DFT results

Task: estimate the DFT (LDA) result for GeK₂MgSe₄ [I-42m] (+2.4% biaxial strain parallel to (110)).
Answer: mean atomic volume 25.8 Å^3/atom